Crystal; Symmetry; Case; Method; Remark; Result; expt.
MoSc₃N₄; P2/c; -; hybrid DFT (HSE06); without scattering by spins; "a-axis lattice thermal conductivity at room temperature (BTE, HSE06) 12.26 W m⁻¹ K⁻¹; HSE06 phonon thermal conductivity in the b direction at room temperature from Boltzmann transport theory 10.10 W m⁻¹ K⁻¹; phonon thermal conductivity along c at room temperature from Boltzmann transport calculations with the HSE06 hybrid functional 13.84 W m⁻¹ K⁻¹; average isotopically pure lattice thermal conductivity at room temperature (BTE, HSE06) 12.39 W m⁻¹ K⁻¹; phonon thermal conductivity in the direction of highest conductivity at room temperature from HSE06 Boltzmann transport calculations 13.84 W m⁻¹ K⁻¹"; -
Sc₅GeSe₅; C2/m; -; DFT (r2SCAN); -; bulk resistivity at room temperature 28.4 μΩ·cm; -
Mg2CdTe3; Cc; -; DFT (r2SCAN); -; compression modulus 38 GPa; -
VSiO₃; C2/c; -; DFT (r2SCAN); -; "degree of cancellation of the positive thermal expansivity contribution by negative-γ phonon modes at room temperature (r2SCAN meta-GGA) 0.00 %; fully quasi-harmonic mean linear thermal expansivity at room temperature computed with r2SCAN 5.6 10⁻⁶/K; mean thermal pressure coefficient over 300–1000 K (r2SCAN) 2.96 MPa/K"; -
double perovskite OsZnBa₂O₆; -; -; DFT (r2SCAN); -; "D_calc 7.85 g/cc; energy relative to competing phases -14 meV atom⁻¹; cohesive energy 5.22 eV/atom; D(EF) 0.54 per eV per atom"; -
SnGa₄Sb₂Se; I-42m; -; Boltzmann equation in r²SCAN; -; "fractional contribution of intermode tunnelling to κph at room temperature from the phonon Boltzmann equation in r2SCAN 0.92 %; max-to-min anisotropy ratio of the phonon thermal conductivity at room temperature from r²SCAN BTE calculations 1.19; r2SCAN BTE phonon thermal conductivity κph in the direction of poorest heat conduction at room temperature 8.70 W m⁻¹ K⁻¹; average phonon linewidth-to-frequency ratio at room temperature from the Boltzmann transport equation with r2SCAN 0.77 %; average lattice thermal conductivity at room temperature from the Boltzmann transport equation with r2SCAN 9.80 W m⁻¹ K⁻¹; isotropically averaged lattice contribution to the thermal conductivity for a crystallite size of 20 nm at room temperature (DFT, r2SCAN) 2.32 W m⁻¹ K⁻¹"; -
BiTeO₄; Cc; -; r²SCAN+rVV10; -; ΔHf -1.30 eV/atom; -
BiPd₂Ca₂; Fdd2; -; DFT (r2SCAN); -; "intermediate-to-maximum principal plasma frequency ratio 0.98; α_sol (flat surface) 47 %; daylight transmittance at a film thickness of 10 nm 34 %; Q_LSP (−ε′/ε″) at 633 nm 0.09; reflectance at 633 nm 51 %; absolute reflectance anisotropy between polarizations at 633 nm 7 points"; -
IrHfSi; Pnma; -; Ziman's formula (on r²SCAN's electron-phonon coupling, with PBEsol's spin-orbit correction); -; temperature coefficient of the phonon-limited resistivity at room temperature 0.361 % per K; -
Ru₃Ge₇; Im-3m; -; DFT (r2SCAN); -; atomic volume 16.3 Å3/atom; -
Ra2Ta5O9; P4/mmm; -; DFT (r2SCAN); -; compression modulus 200 GPa; -
Zn4TeSe3; R3m; -; DD-RSH-CAM with spin-orbit coupling; -; offset of the lowest direct gap above the band gap calculated with DD-RSH-CAM 0.00 eV; -
scandia; R-3c; temperature: 300; DFT (r2SCAN); -; "r2SCAN-BTE phonon thermal conductivity at room temperature, maximised over all directions 15.82 W m⁻¹ K⁻¹; isotope-pure κph at room temperature, averaged over directions (BTE, r2SCAN) 15.79 W m⁻¹ K⁻¹; 4ph scattering rate Γ_4ph normalised by the total rate for heat-carrying modes at room temperature (BTE with r2SCAN force constants) 3.5 %; phonon mean free path at 50% cumulative lattice thermal conductivity at room temperature (BTE, r2SCAN) 51.6 nm; BTE-calculated LTC along the a axis at room temperature using r2SCAN 15.82 W m⁻¹ K⁻¹; κph(300 K) parallel to b from the Peierls–Boltzmann equation at the r²SCAN level 15.82 W m⁻¹ K⁻¹"; Sc2O3 (Ia-3): thermal conductivity 18 W/(m K) (single crystal, undoped)
ordered Zr₀.₅Ti₀.₅N; R-3m; -; r²SCAN, with independent particles; -; "thin-film extinction coefficient (k) at λ = 193 nm 1.79; film n at 193 nm 2.42; thickness needed to block 193 nm light to OD 3 58 nm"; -
FeMg₂O₄; Cmmm; temperature: 300, mass of: Fe, mass: 24.3; Boltzmann equation in r²SCAN+U, with Fe's mass set to 24.3; without scattering by spins; "b-axis κL at room temperature (r2SCAN+U, phonon BTE, one element's mass altered) 14.85 W m⁻¹ K⁻¹; r²SCAN+U Boltzmann transport lattice thermal conductivity κ_lat along c at room temperature with one element assigned a different mass 36.19 W m⁻¹ K⁻¹"; -
Lu₂NS; P6₃/mmc; -; DFT (r2SCAN); -; compression modulus 139 GPa; -
RhZr₁₀Sb₅; I422; -; DFT (r2SCAN); -; ΔHf -0.78 eV/atom; -
LiGaTeS; I212121; -; strained cells' stresses (r²SCAN); -; input longitudinal modulus for the AMSET calculation 63 GPa; -
(011)-oriented AlHf₃N surface; Cmcm; -; DFT (r2SCAN); -; surface formation energy 2.14 J/m2; -
CuMg2InS4; I-42m; (102) surface; r²SCAN+rVV10; -; surface formation energy 0.75 J/m2; -
(20-21)-oriented Ti₃ZnN₂ surface; P6₃/mmc; -; DFT (r2SCAN); -; surface formation energy 1.85 J/m2; -
(010)-oriented ordered Mg₀.₅Hg₀.₅Se surface; Pmn2₁; -; r²SCAN+rVV10; -; surface formation energy 0.32 J/m2; -
InVO4; Cmcm; -; hybrid DFT (HSE06); -; phonon thermal conductivity in the direction of highest conductivity at room temperature from HSE06 Boltzmann transport calculations 14.01 W m⁻¹ K⁻¹; -
InTi₂N MAX phase; -; -; linear response in PBEsol; -; electron-phonon mass enhancement parameter λ 0.40; -